{"compound": "CaV4O8", "space_group": "Cm", "system": "(010) surface, ending in CaV4O8 over CaV4O8", "method": "r²SCAN", "surface formation energy [J m-2]": 1.32}
{"compound": "orthorhombic ErMoB4(010) surface", "space_group": "Pbam, #55", "system": "B termination above B and Er", "method": "r²SCAN", "surface formation energy [J m-2]": 2.91}
{"compound": "CaNiSn2", "space_group": "Cmcm", "system": "(010) surface, ending in Ca over 2 Sn", "method": "r²SCAN", "surface formation energy [J m-2]": 0.64}
{"compound": "tetragonal Ba3Sc2O6(103) surface", "space_group": "I4/mmm, #139", "system": "Ba termination above 2 O", "method": "r²SCAN", "surface formation energy [J m-2]": 1.04}
{"compound": "Na2O2", "space_group": "P-62m", "system": "(10-10) surface, ending in Na over 2 O, Na and Na2O2", "method": "r²SCAN", "surface formation energy [J m-2]": 0.89}
{"compound": "orthorhombic TiCuIn(110) surface", "space_group": "Cmcm, #63", "system": "In termination above Cu", "method": "r²SCAN", "surface formation energy [J m-2]": 1.61}
{"compound": "tetragonal LaNi2Ge2(001) surface", "space_group": "I4/mmm, #139", "system": "a half-occupied layer of La termination above Ge", "method": "r²SCAN", "surface formation energy [J m-2]": 1.34}
{"compound": "tetragonal CaPd2As2(101) surface", "space_group": "I4/mmm, #139", "system": "a half-occupied layer of Ca termination above Pd", "method": "r²SCAN", "surface formation energy [J m-2]": 0.81}
{"compound": "Ba2MgB6O12", "space_group": "R-3", "system": "(01-15) surface, ending in 2 O over O", "method": "r²SCAN", "surface formation energy [J m-2]": 0.45}
{"compound": "orthorhombic TaNb2B4(011) surface", "space_group": "Immm, #71", "system": "a half-occupied layer of Ta termination above Nb", "method": "r²SCAN", "surface formation energy [J m-2]": 3.85}
{"compound": "NiAs-type IrSn(0001) surface", "system": "a half-occupied layer of Ir termination above Sn", "method": "r²SCAN", "surface formation energy [J m-2]": 2.02}
{"compound": "cubic Zn4P6ON12(100) surface", "space_group": "I-43m, #217", "system": "a half-occupied layer of P termination above 2 Zn", "method": "r²SCAN", "surface formation energy [J m-2]": 2.18}
{"compound": "tetragonal UAsP(100) surface", "space_group": "P4/nmm, #129", "system": "UAsP termination above UAsP", "method": "r²SCAN", "surface formation energy [J m-2]": 1.39}
{"compound": "monoclinic CaWO4(001) surface", "space_group": "P2/c, #13", "system": "O termination above O", "method": "r²SCAN", "surface formation energy [J m-2]": 0.64}
{"compound": "clinopyroxene CaZnGe2O6(010) surface", "system": "2 O termination above Ca", "method": "r²SCAN", "surface formation energy [J m-2]": 0.84}
{"compound": "YPdPt2", "space_group": "P4/mmm", "system": "(100) surface, ending in half a plane of PdPt over YPt", "method": "r²SCAN", "surface formation energy [J m-2]": 1.87}
{"compound": "B11 TiAg", "space_group": "P4/nmm", "system": "(100) surface, ending in half a plane of TiAg over TiAg", "method": "r²SCAN", "surface formation energy [J m-2]": 1.85}
{"compound": "monoclinic TiGe2O6(11-1) surface", "space_group": "C2/c, #15", "system": "O termination above Ge", "method": "r²SCAN", "surface formation energy [J m-2]": 0.88}
{"compound": "hexagonal La3AgGeS7(10-10) surface", "space_group": "P63, #173", "system": "a half-occupied layer of Ag termination above S", "method": "r²SCAN", "surface formation energy [J m-2]": 0.69}
{"compound": "tetragonal Mn3FeCo4(101) surface", "space_group": "P4/mmm, #123", "system": "a half-occupied layer of Fe termination above Co", "method": "r²SCAN", "surface formation energy [J m-2]": 2.48}
{"compound": "C6H8CdI2N4", "space_group": "C2/c", "system": "(100) surface, ending in H over C", "method": "r2SCAN+rVV10", "surface formation energy [J m-2]": 0.11}
{"compound": "triclinic Mn3Al2Si3(10-1) surface", "space_group": "P-1, #2", "system": "MnAl termination above Si", "method": "r²SCAN", "surface formation energy [J m-2]": 1.53}
{"compound": "Co2AlSi", "space_group": "Fm-3m", "system": "(100) surface, ending in half a plane of AlSi over 2 Co", "method": "r²SCAN", "surface formation energy [J m-2]": 2.75}
{"compound": "orthorhombic ordered TiGe0.5Si1.5(130) surface", "space_group": "C2221, #20", "system": "Ti2GeSi3 termination above Ti2GeSi3", "method": "r²SCAN", "surface formation energy [J m-2]": 1.74}